First-principles data

When SrCaYAgSe4 in P2/m (+1.6% biaxial strain in the (001) plane, other dimensions held) is calculated with r²SCAN, the calculated band gap Eg is 1.39 eV.